Simulation summary

monoclinic CsSnF2Br (Cm, No. 8), neutral interstitial Li atom, vs. pure elements, 35 atoms/cell
functional: AM05
remark: doubtful: it includes the strain energy of another functional's geometry
E_f: -0.6 eV

MoAl (Fd-3m), (001) surface, 9.3 Å film
functional: r2SCAN
⟨dNN⟩: 2.626 Å
film thickness (nucleus to nucleus): 7.827 Å
minimum interatomic distance: 2.594 Å

(100)-oriented tetragonal HfGaAl surface (P4/nmm, No. 129), 9.6-Å-thick slab
functional: r²SCAN+SOC
calculated band gap Eg: 0.0 eV

(11-20)-oriented hexagonal Mn4GaC2As surface (P-6m2, No. 187), 4.4-Å-thick slab
functional: HSE06
calculated band gap Eg: 0.0 eV

(10-10)-oriented trigonal FeCo8Ni3 surface (P-31m, No. 162), 7.4-Å-thick slab
functional: r2SCAN
vacuum work function: 4.4 eV

(101)-oriented tetragonal Ti4TaAl5 surface (P4/mmm, No. 123), 8.3-Å-thick slab
functional: r2SCAN
⟨dNN⟩: 2.725 Å
film thickness (nucleus to nucleus): 7.597 Å
minimum interatomic distance: 2.632 Å

tetragonal SrZnSbF (P4/nmm, No. 129), neutral interstitial O atom, vs. pure elements, 32 atoms/cell
functional: r2SCAN
E_f: -2.0 eV

monoclinic In2GaSe3 (C2/m, No. 12), Si substitutional on In (next to 1 In and 3 Se), 1 in every 12 substituted
functional: SevenNet-0+D3(BJ) (machine-learned potential)
energy of substitution: 0.3 eV

trigonal ordered PtS0.8SeTe0.2 (P3m1, No. 156), neutral S antisite on the Pt site (site 4 of 5), vs. pure elements, 45 atoms/cell
functional: LDA
remark: doubtful: it includes the strain energy of another functional's geometry
E_f: 1.1 eV

rhombohedral ZrSHCl (R3m, No. 160), neutral missing Cl atom, simulation box of 28 atoms
functional: rev-vdW-DF2
total magnetic moment per cell: 1 μ_B
maximum atom-resolved spin moment: 0.133 μ_B

rhombohedral SnZnSSe (R3m, No. 160), 2D form, 3L
functional: HSE06@PBE
remark: doubtful
electron affinity χ: 3.8 eV

HgMgZn2Te4 (Pm)
functional: HSE06
calculated band gap Eg: 1.6 eV

(110)-oriented tetragonal Pt4Cu surface (I4/m, No. 87), 12.9-Å-thick slab
functional: PBEsol
DOS near EF (about ±0.2 eV): 1.371 states/eV per atom

monoclinic USbAsO6 (Cm, No. 8), 2D form, 2L
functional: rVV10+U
cleaving energy: 0.6 J m⁻²

(100)-oriented monoclinic ordered Ba0.2Ca0.8Te surface (C2/m, No. 12), 13.1-Å-thick slab
functional: HSE06
calculated direct gap Eg,dir: 2.022 eV

Ag3TeS3 (P21/m)
functional: optB88-vdW
mean atomic volume: 24 Å^3/atom

(11-20)-oriented hexagonal YZrCu2Ga2 surface (P-6m2, No. 187), 8.5-Å-thick slab
functional: r2SCAN
surface energy σ: 1.8 J m⁻²

monoclinic NaIn2GaI4 (P2/m, No. 10), neutral missing Ga atom, simulation box of 32 atoms
functional: r2SCAN
calculated largest gap near EF: 1.834 eV
calculated HOMO-LUMO gap: 0.000 eV

Ba2ScRuO6 (Fm-3m), neutral Sc interstitial, 30-atom cell, from the pure elements
functional: r2SCAN
remark: not the ground state; doubtful
E_f: -1.3 eV

triclinic MoOI2Cl2 (P1, No. 1)
functional: vdW-DF-C09
mean atomic volume: 25 Å^3/atom

tetragonal HfZr12Al3 (P4/mmm, No. 123), neutral Hf antisite on the Al site (site 1 of 2), vs. pure elements, 32 atoms/cell
functional: HSE06
remark: doubtful: it includes the strain energy of another functional's geometry
E_f: 1.9 eV

HfZr3CN3 (P4mm), (110) surface, 11.4 Å film
functional: HSE06
vacuum work function: 2.3 eV

(11-20)-oriented trigonal InAuSb2 surface (P3m1, No. 156), 6.4-Å-thick slab
functional: PBEsol+D3(BJ)
remark: doubtful: it includes the strain energy of another functional's geometry
surface energy σ: 0.5 J m⁻²

(100)-oriented tetragonal MgZn2Se3 surface (I-4m2, No. 119), 4.0-Å-thick slab
functional: r2SCAN
electron affinity χ: 3.2 eV

tetragonal Pd4Ag5 (I4/mmm, No. 139)
functional: r2SCAN
lattice parameter a: 8.500 Å
c-axis length: 4.020 Å

cubic NiSeS (P2_13, No. 198)
functional: r2SCAN
DOS near EF (about ±0.4 eV): 0.686 states/eV per atom

(110)-oriented tetragonal CoPtCu surface (P4mm, No. 99), 5.7-Å-thick slab
functional: SevenNet-0 (machine-learned potential)
surface energy σ: 1.9 J m⁻²

(110)-oriented chalcopyrite CuBSe2 surface, 9.3-Å-thick slab
functional: WC
calculated band gap Eg: 1.3 eV

Zr2WMoC4 (P2/m), neutral Zr-on-Mo antisite, 32-atom cell
functional: HISS
DOS near EF (about ±0.4 eV): 0.232 states/eV per atom

KBrF4 (I4/mcm), O substituting for F, 1 in 16
functional: SCAN+rVV10
total magnetic moment per cell: 1 μ_B
maximum atom-resolved spin moment: 0.440 μ_B

triclinic Y6Sb2As3Te (P-1, No. 2)
functional: PBEsol
DOS near EF (about ±0.4 eV): 0.229 states/eV per atom

Fe4PtNi3 (Pmma), neutral O interstitial, 32-atom cell
functional: PBEsol
largest displacement magnitude among host-lattice atoms: 0.331 Å